{"formula": "Cu2GeSe3", "sg": "P31m", "xc": "r2SCAN", "absorption cross section per unit volume of a small sphere in water from 400 to 700 nm [μm²/μm³]": 14, "absorption cross section per unit volume of a small sphere in water from 700 to 1350 nm [μm²/μm³]": 7.5}
{"formula": "tetragonal SrZn₁₁", "sg": "I4₁/amd, #141", "xc": "r2SCAN", "absorption cross section per unit volume of a small sphere in water from 400 to 700 nm [μm²/μm³]": 7.8, "absorption cross section per unit volume of a small sphere in water from 700 to 1350 nm [μm²/μm³]": 2.4}
{"formula": "Ag7Au2In2Sn", "sg": "Imm2", "xc": "r2SCAN", "absorption cross section per unit volume of a small sphere in water from 400 to 700 nm [μm²/μm³]": 18, "absorption cross section per unit volume of a small sphere in water from 700 to 1350 nm [μm²/μm³]": 2.8}
{"formula": "tetragonal ScHfRh₂", "sg": "P4/mmm, #123", "xc": "r2SCAN", "absorption cross section per unit volume of a small sphere in water from 400 to 700 nm [μm²/μm³]": 19, "absorption cross section per unit volume of a small sphere in water from 700 to 1350 nm [μm²/μm³]": 7.8}
{"formula": "YPd15Sn4", "sg": "P4/mmm", "xc": "r2SCAN", "absorption cross section per unit volume of a small sphere in water from 400 to 700 nm [μm²/μm³]": 14, "absorption cross section per unit volume of a small sphere in water from 700 to 1350 nm [μm²/μm³]": 3.0}
{"formula": "Ba2Pd6InAl", "sg": "C2/m", "xc": "r2SCAN", "absorption cross section per unit volume of a small sphere in water from 400 to 700 nm [μm²/μm³]": 18, "absorption cross section per unit volume of a small sphere in water from 700 to 1350 nm [μm²/μm³]": 6.8}
{"formula": "orthorhombic La₄BiNS₂", "sg": "Cmcm, #63", "xc": "r2SCAN+rVV10", "absorption cross section per unit volume of a small sphere in water from 400 to 700 nm [μm²/μm³]": 12, "absorption cross section per unit volume of a small sphere in water from 700 to 1350 nm [μm²/μm³]": 12}
{"formula": "tetragonal ordered Ti₂Ge₀.₅Si₀.₅", "sg": "P4/mcc, #124", "xc": "r2SCAN", "absorption cross section per unit volume of a small sphere in water from 400 to 700 nm [μm²/μm³]": 15, "absorption cross section per unit volume of a small sphere in water from 700 to 1350 nm [μm²/μm³]": 5.1}
{"formula": "orthorhombic Sc₄SiCBi", "sg": "Cmcm, #63", "xc": "r2SCAN", "absorption cross section per unit volume of a small sphere in water from 400 to 700 nm [μm²/μm³]": 13, "absorption cross section per unit volume of a small sphere in water from 700 to 1350 nm [μm²/μm³]": 5.9}
{"formula": "BaSn2Bi3", "sg": "Pmmn", "xc": "r2SCAN+rVV10", "absorption cross section per unit volume of a small sphere in water from 400 to 700 nm [μm²/μm³]": 11, "absorption cross section per unit volume of a small sphere in water from 700 to 1350 nm [μm²/μm³]": 3.7}
{"formula": "orthorhombic La₄Co₂Cu", "sg": "Cmcm, #63", "xc": "r2SCAN", "absorption cross section per unit volume of a small sphere in water from 400 to 700 nm [μm²/μm³]": 16, "absorption cross section per unit volume of a small sphere in water from 700 to 1350 nm [μm²/μm³]": 4.2}
{"formula": "cubic Mn₂GaS₄", "sg": "Fd-3m, #227", "xc": "r2SCAN", "absorption cross section per unit volume of a small sphere in water from 400 to 700 nm [μm²/μm³]": 7.1, "absorption cross section per unit volume of a small sphere in water from 700 to 1350 nm [μm²/μm³]": 13}